Computed values

tetragonal CdZnTe2 (100) [zincblende (110)]/orthorhombic BaPdS2 (110) stack | r2SCAN+rVV10 | work of separation 0.49 J/m² | shortest distance across 2.60 Å | interface dipole 1.67 eV
monoclinic La2SiO5 (100) grown on monoclinic Nb2O5 (111) | r2SCAN+rVV10 with HSE06 band edges | valence offset (film less substrate) 0.75 eV | conduction offset (film less substrate) 2.88 eV
a-Ga2O3 on an InP substrate | dielectric-dependent PBE0 (remark: a learned potential made the glass; this method failed its lab check) | calculated insulator gap 4.686 eV
hexagonal SrPd5 (0001)/cubic Rh (111) stack | r2SCAN+rVV10 | work of separation 3.88 J/m² | shortest distance across 2.68 Å | contact potential -0.12 eV
ζ-Fe2N-type V2C (111) covered by TiN (001) | r2SCAN+rVV10 | work of separation 2.93 J/m² | work of adhesion (at most twice the metal's surface energy) 2.93 J/m² | contact angle 50 degrees | spacing 1.65 Å
InAlAs (75% In)/InAsP (56.25% P) heterojunction, (110) orientation, at the in-plane lattice constant of AlAs0.4375Sb0.5625 | HSE06 + SOC | electron barrier from the first layer into the second -0.082 eV | hole barrier from the first layer into the second 0.103 eV | calculated first layer's gap 0.871 eV | calculated second layer's gap 0.893 eV
orthorhombic Ca2Sn (101)/tetragonal CaWO4 (101) stack | r2SCAN+rVV10 | work of separation 1.28 J/m² | shortest distance across 2.25 Å | interface dipole 1.24 eV
HfSi2/Si (110) metal-semiconductor junction, with Se segregated at the interface | r2SCAN with HSE06 band edges (remark: this method failed its lab check) | electron barrier 0.33 eV | hole barrier 0.79 eV
the interface of Al(001) on Ge(001) | r²SCAN (remark: an idealized interface; this method failed its lab check) | electron barrier 0.16 eV | hole barrier 0.19 eV
YIr on SiGe(110) | r²SCAN | interface energy 0.13 J/m²
interstitial hydrogen impurity at the film-substrate interface of Si0.5Ge0.5 on Si(110), 1.19×10¹⁴ per cm² | HSE06 (remark: the alloy is an ordered stand-in) | segregation energy (from the interior of Si) 0.01 eV | segregation energy (from the interior of Si0.5Ge0.5) -0.02 eV | partition energy (inside Si0.5Ge0.5 less inside Si) 0.03 eV
AlAs0.6875P0.3125/In0.4375Al0.5625P on AlAs0.6875P0.3125(001) | HSE06 + SOC | electron barrier from the first layer into the second 0.091 eV | hole barrier from the first layer into the second 0.096 eV | calculated first layer's gap 2.008 eV | calculated second layer's gap 2.196 eV